First-principles data

Compound & Symmetry & Theory & Formation enthalpy [eV per atom] \\
\hline
Ga$_2$Si$_2$O$_7$ & C2/m, monoclinic & DFT-PBEsol & -2.4 \\
Zr$_2$MoPt & Fm-3m, cubic & r2SCAN+rVV10+SOC & -0.6 \\